Simulation summary

HSE06 on r2SCAN geometries run on amorphous-phase Ga₂O₃, Ga atom (bonded to 4 O at 1.83 to 1.90 Å), defect-free, quenched sample 2 (remark: such values missed their lab check; a learned potential made the glass) finished: ⁷¹Ga quadrupole coupling constant (C_Q) = -19.0 MHz